Simulation summary

formula & space group & functional & remark & energy of mixing from MgSe and HgSe in the Fm-3m structure [meV/atom] \\
\hline
MgHg$_3$Se$_4$ & Pm-3m & PBEsol & doubtful: the cell and its end members may not have kept one structure & 22.00 \\